DFT results

r2SCAN+rVV10 run on amorphous silicon oxycarbide with 9% C and no H (modelled as Si42C10O64), one NO molecule, at one cell's bottleneck, in a ring of 7 Si and 7 O atoms, centred 2.29 Å from the nearest atom of the undisturbed glass, closest contact O to O 2.50 Å, at the transition state (remark: the glass is a bond-switching model; the search can miss sites where the gas takes an electron or reacts; the barrier is only a lower bound for its path) finished: largest harmonic wavenumber of the guest species with the host immobilized = 1990 cm⁻¹, 2nd largest harmonic wavenumber of the guest species with the host immobilized = 290 cm⁻¹, 3rd highest harmonic frequency of the guest (host atoms fixed) = 180 cm⁻¹, 4th highest harmonic frequency from the guest-only partial Hessian = 180 cm⁻¹, 5th highest harmonic frequency from the guest-only partial Hessian = 150 cm⁻¹
r2SCAN-D4//ωB97X-D3(BJ) run on gas-phase dissociative electron attachment e⁻ + CoCp(CO)(PH3) → Co(CO)(PH3)⁻ + Cp (remark: not checked against measurements; the double hybrid and the other functionals disagree; a ground state's spin is unsure; a structure keeps a stray imaginary mode) finished: thermodynamic energy threshold E_thr at 0 K = 3.21 eV
RPBE ΔSCF on r2SCAN+rVV10 geometries run on clean Mo(110), Cl atom (in AlCl; bonded to Al) of reacted AlCl3 (split into AlCl (on Mo) and 2 × Cl (on Mo)), coverage 0.89 per nm² (remark: its lab check passed, but had no case like this; other products may be lower; a charge-transfer final state, so the main line may lie higher) finished: E_B(Cl 2p3/2) (E_F = 0, calibrated to one experimental line) = 198.75 eV
r2SCAN on PBEsol geometries run on W [Im-3m], hydrogen interstitial at a 71° mixed dislocation with Burgers vector b = 1/2⟨111⟩, Burgers vector 1/2⟨111⟩, line along ⟨111⟩, glide plane (110), one defect per 8.2 Å of line (remark: this method missed its lab check) finished: defect–dislocation interaction energy, with attraction counted as positive = 0.90 eV
ωB97M-V//PBE0-D3(BJ) run on gaseous NiHF finished: ground-spin-state multiplicity = 3
PBE0-D3(BJ)/SMD//B3LYP-D4 with 12 explicit outer waters run on [MoO3(OH)]⁻ + C6H8O7 = [MoO2(C6H6O7)(OH)]⁻ + H2O (aqueous), ligand, in any protonation state: citrate (remark: not checked against measurements, and ωB97M-V/SMD's mean absolute error on binding constants is 1.8 log units) finished: log K at 25 °C = 4.5
transition-state theory on optB88-vdW//r2SCAN+rVV10 run on clean Cu(111), reaction Ta(NMe2)5 → Ta(NMe2)4* + NMe2* (Ta(NMe2)5 = pentakis(dimethylamido)tantalum) at a full inhibitor layer of acetic acid (bound by AcOH → C2H3O2* + ½ H2; 6.7 per nm²), less one molecule per cell,, 1.48 nm² cell, gas at 10 Pa (remark: not checked against measurements; a surface atom is drawn up, over an unknown barrier; no saddle was found; the inhibitors move aside, over an unknown barrier; the product can fall back, so it assumes a further step that takes 1 s; the products lie above the transition state; with estimated vibrations) finished: log10 of the site-normalised net rate (s⁻¹) at 150 °C, parallel reactions not considered = -34.2, log10 of the site-normalised net rate (s⁻¹) at 250 °C, parallel reactions not considered = -30.6, log10 of the site-normalised net rate (s⁻¹) at 350 °C, parallel reactions not considered = -28.1
DFT (r2SCAN) run on amorphous InGaZnO4 of low density (5.24 g/cm³), O atom (bonded to 1 In and 2 Ga; 2.87 Å from the defect) at an O vacancy holding one H (charge -1; as H on metal; the missing O was bonded to 2 Ga and 1 Zn; nearest metals Zn at 1.5 Å, Ga at 1.7 Å, Ga at 2.1 Å, In at 3.3 Å and In at 3.8 Å) (remark: not checked against measurements; a learned potential made the glass; metals trap two of the electrons, and in HSE06 such forms are almost never as stable as charge +1; without the cell's charged background, about 0.2 eV higher per unit of positive charge; with the core hole its sign may differ) finished: initial-state O 1s core-level shift (CLS) from the mean O binding energy in the defect-free film = 0.14 eV, initial-state O 1s core-level binding energy shift relative to the same atom in the defect-free structure = 0.06 eV
r2SCAN + spin-orbit coupling run on Ni2Si [Pnma] (remark: not checked against measurements) finished: Fermi surface area (both spin channels included) = 26.4 Å⁻², average Fermi velocity = 4.54 ×10⁵ m/s, N(E_F) = 0.500 states/(eV atom)
r2SCAN molecular dynamics run on Si [Fd-3m], primary knock-on silicon atom, bonded to 4 Si, 144-atom cell at 0 K, kicked about 3° off [-1-1-1], 69° from pointing at a bonded neighbour, on a line that passes 2.0 Å from the Si atom 4.0 Å ahead finished: maximum displacement of the primary knock-on atom after a recoil of 6.91 eV = 2.35 angstrom, maximum displacement of the primary knock-on atom after a recoil of 8.29 eV = 2.75 angstrom, maximum displacement of the primary knock-on atom after a recoil of 9.95 eV = 3.47 angstrom, maximum displacement of the primary knock-on atom after a recoil of 10.9 eV = 5.08 angstrom, maximum displacement of the primary knock-on atom after a recoil of 11.9 eV = 5.13 angstrom
r2SCAN + Landauer transport run on the hcp Ru(0001) / 6 atomic planes of rock-salt TiN(001) / hcp Ru(0001) junction, listed from the bottom up, matched at 16:11:16 surface cells, strained by up to 2.1%, each crystal's close-packed rows turned from the last one's by 4° then 4° (remark: this method missed its lab check on sharp joins of pure metals; an idealized interface; a lower structure may exist) finished: resistance–area product (RA) = 2.03 fΩ m², 1 − T̄ (T̄ = mean electron transmission probability) = 77.4 %, Landauer conductance per unit area = 0.3813 ×10¹⁵ S/m²
hybrid DFT (HSE06) run on zinc-blende InP, As substituting for In, with the pure elements as reservoirs (remark: not checked against measurements) finished: formation energy for E_F in the middle of the band gap = 2.21 eV, most stable charge state with the Fermi level at midgap = 1 e, energy of formation for net charge +2 with the electron chemical potential at the VBM = 0.90 eV, energy of formation for net charge +1 with the electron chemical potential at the VBM = 1.50 eV, energy of formation for net charge 0 with the electron chemical potential at the VBM = 2.40 eV
r2SCAN on r2SCAN+rVV10 geometries run on a-Si3N4 surface at coverages of 4.3 nm⁻² for NH2 and 4.3 nm⁻² for NH, Ti atom (bonded to 4 N, and to N of the surface) of intact adsorbed Ti(NMe2)4, coverage 0.86 per nm² (remark: one small patch, and a learned potential made the glass; the surface is metastable, as it has a lower form; partly dissociated, with a bond stretched by over 18%; a bond of the surface opens; less sure, as electrons probably drifted into a level that the hole pulls down) finished: Bader charge of Ti with the core hole (hole charge included) = 1.74 e, number of electrons gained by the adsorbate on core-hole formation from Bader analysis, which overestimates the charge transfer = 0.22
rev-vdW-DF2 with spin-orbit coupling run on 6-layer stack of BN in Ab Bc Ab Bc Ab Bc stacking, sites lettered from the bottom, anions in capitals (remark: not checked against measurements) finished: layer 6 character of the valence-band maximum (bottom layer = 1) = 0.00 %, vacuum-aligned CBM at M (top-side vacuum reference) = -1.615 eV, projected weight of the lowest-energy conduction band state on layer 1 from the bottom = 2 %, projected weight of the lowest-energy conduction band state on layer 2 from the bottom = 20 %, projected weight of the lowest-energy conduction band state on layer 3 from the bottom = 23 %, projected weight of the lowest-energy conduction band state on layer 4 from the bottom = 39 %
harmonic transition-state theory on rev-vdW-DF2 run on reaction of adsorbed cyclo[CCH(O)CH2CH2CCHCHCH] with adsorbed O to adsorbed cyclo[C(O)CCHCHCHCCH2CH2] and OH on Rh(211) (remark: this method missed its lab check on barriers) finished: log10 of the forward rate constant in site⁻¹ s⁻¹ at 200 °C and unit coverages = 1.6, log10 of the forward rate constant in site⁻¹ s⁻¹ at 300 °C and unit coverages = 3.6, log10 of the forward rate constant in site⁻¹ s⁻¹ at 400 °C and unit coverages = 5.0, log₁₀(k_−1/s⁻¹), reverse step, per site with θ = 1 for each reacting adsorbate, T = 300 °C = -0.4
harmonic transition-state theory on optB88-vdW//rev-vdW-DF2 run on CO2(ads) → CO(ads) + O(ads) on ε-TaN(10-11) (N termination) (remark: the same calculation in rev-vdW-DF2 missed its lab check on barriers) finished: base-10 logarithm of the forward reaction rate constant in s⁻¹ at 200 °C = 12.3, base-10 logarithm of the forward reaction rate constant in s⁻¹ at 300 °C = 12.5, base-10 logarithm of the forward reaction rate constant in s⁻¹ at 400 °C = 12.6, log₁₀(k_−1/s⁻¹), reverse step, per site with θ = 1 for each reacting adsorbate, T = 300 °C = 3.6, log₁₀ of the surface reaction probability per collision from the gas phase at 300 °C = 0.0
optB88-vdW//rev-vdW-DF2 run on TaCl4 adsorbed on Al-terminated Al3Ta(110) (remark: the same calculation in rev-vdW-DF2 missed its lab check on binding energies; the program warned about an electronic state) finished: Gibbs free energy change on adsorption (harmonic) at 200 °C and 10 Pa = -1.86 eV, Gibbs free energy change on adsorption (harmonic) at 300 °C and 10 Pa = -1.57 eV, Gibbs free energy change on adsorption (harmonic) at 400 °C and 10 Pa = -1.29 eV
DFT-PBEsol run on Ru2Si [Pnma], Si_Ru–V_Ru defect complex (remark: not checked against measurements) finished: E_bind for Ru vacancy and Si on Ru's site (energy cost of separating the pair) = 0.08 eV
B3LYP-D4/C-PCM run on reaction SiH2(OH)-SiH2F + H2O (Si-Si cleavage, aqueous, Si cluster model), 3 further explicit waters, in pure water, associative path (remark: this method missed its lab check) finished: increase in Gibbs energy at 25 °C across the pair of points setting the barrier in ωB97M-V = 104.1 kJ mol⁻¹
DFT (r2SCAN) run on Li interstitial in a-Nb2O5, charge +1, mean over cells' lowest sites (remark: this method missed its lab check; a learned potential made the glass) finished: distance between Li and the closest atom = 1.96 angstrom
HSE06 (partly with r2SCAN force constants) + T-matrix and Boltzmann transport run on wurtzite AlN, Ag substituting for Al, charge -2, no free-carrier scattering, 1e20 defects/cm³ (remark: the same calculation in r2SCAN missed its lab check on dopants that give free carriers; from a small supercell, whose images affect the defect strongly) finished: average inverse relaxation time for phonon-defect scattering at 2 THz (mass term only) = 1.4 ns⁻¹, average inverse relaxation time for phonon-defect scattering at 3 THz (mass term only) = 12 ns⁻¹, average inverse relaxation time for phonon-defect scattering at 4 THz (mass term only) = 94 ns⁻¹, average inverse relaxation time for phonon-defect scattering at 6 THz (mass term only) = 160 ns⁻¹, average inverse relaxation time for phonon-defect scattering at 8 THz (mass term only) = 60 ns⁻¹, average inverse relaxation time for phonon-defect scattering at 12 THz (mass term only) = 67 ns⁻¹
r2SCAN+rVV10 run on cluster of 6 Cu atoms on the bare monoclinic HfO2(-111) surface, unreacted with the surface (remark: this method missed its lab check) finished: energy of the heaped or upright form less the flat-lying form = 0.48 eV
r2SCAN-D4//ωB97X-D3(BJ) run on gas-phase ion-pair formation e⁻ + ZnMe(OH) → ZnMe⁺ + OH⁻ + e⁻ (remark: not checked against measurements) finished: thermodynamic energy threshold E_thr at 0 K = 10.09 eV
HSE06 on r2SCAN geometries run on amorphous indium zinc oxide with an atomic In:Zn ratio of 5:1, In atom (bonded to 5 O; to 6 O without the defect; 2.22 Å from the defect) at an O vacancy (charge +2; the missing O was bonded to 2 In and 1 Zn; nearest metals In at 1.9 Å, Zn at 2.0 Å, In at 2.2 Å, In at 3.0 Å and In at 3.2 Å) (remark: such values missed their lab check, which had only other elements; a learned potential made the glass; the structure isn't a minimum in HSE06) finished: ¹¹⁵In quadrupolar coupling constant C_Q = -327 MHz
RPBE ΔSCF on r2SCAN+rVV10 geometries run on clean Ru(0001), Si atom (in SiH; bonded to H, and to 3 Ru of the surface) of the adsorbed product of the step SiH3* → SiH2* + H* (earlier: SiH4 dissociates at its bond to H), coverage 0.99 per nm² (remark: its lab check passed, but had no case like this; the product may have lower forms) finished: E_B(Si 2p3/2) (E_F = 0, calibrated to one experimental line) = 98.90 eV
r2SCAN-D4//PBE0-D3(BJ) run on gas-phase reaction CuMe → Cu + Me finished: BDE_298 = 242.7 kJ mol⁻¹
transition-state theory on r2SCAN+rVV10 run on clean silicon (001) surface with a 2×1 reconstruction, reaction AsH3(g) → AsH2* + H* (dissociative adsorption) at neighbouring atoms of two dimers in one row (bare Ge and bare Ge), 2.36 nm² cell (remark: this method missed its lab check on barriers; a state with two lone dangling bonds may have a lower, spin-polarized form) finished: common logarithm of the barrier-crossing frequency per free site, in s⁻¹, from the gas at 1 Torr and 600 °C = 4.6, common logarithm of the barrier-crossing frequency per free site, in s⁻¹, from the gas at 1 Torr and 800 °C = 4.2, common logarithm of the barrier-crossing frequency per free site, in s⁻¹, from the gas at 1 Torr and 1000 °C = 4.0, log10(k/s⁻¹) from the adsorbed state at 400 °C = 9.7, log10(k/s⁻¹) from the adsorbed state at 600 °C = 10.3, log10(k/s⁻¹) from the adsorbed state at 800 °C = 10.7
ωB97M-V//PBE0-D3(BJ) run on gas-phase reaction AlMe3(OH2) → AlMe3 + H2O (remark: this method missed its lab check) finished: BDE_298 = 65.3 kJ mol⁻¹, reaction Gibbs energy, Δ_rG, at T = 298 K and p = 1 bar = 26 kJ mol⁻¹, reaction Gibbs energy, Δ_rG, at T = 500 K and p = 1 bar = 0.0 kJ mol⁻¹, reaction Gibbs energy, Δ_rG, at T = 700 K and p = 1 bar = -24 kJ mol⁻¹
vdW-DF2 run on BuOH adsorbed on TiN(111), with a full layer of O in the places of the next N, coverage 1.08 per nm², intact (remark: an idealized termination; a bond of the surface opens) finished: d_min(O_ads-Ti_surf) = 2.10 angstrom
RPBE-D3//r2SCAN+rVV10 run on pyridine adsorbed on hydroxylated α-Al2O3(0001), with 15.3 bridging OH per nm², coverage 0.73 per nm², intact (remark: not checked against measurements) finished: E_slab+ads − E_slab − E_ads,free = -0.64 eV
HSE06-D3//r2SCAN+rVV10 run on AlMe2Cl adsorbed on 4H-SiC(000-1), with one H on each top C atom, coverage 1.02 per nm², intact (remark: not checked against measurements) finished: adsorption energy referenced to half a gas-phase [AlMe2Cl]2 molecule = 0.10 eV
ωB97M(2)//PBE0-D3(BJ) run on gas-phase reaction [Be(NH2)2]2 → 2 Be(NH2)2 (remark: not checked against measurements) finished: dissociation enthalpy at 298 K = 202.7 kJ mol⁻¹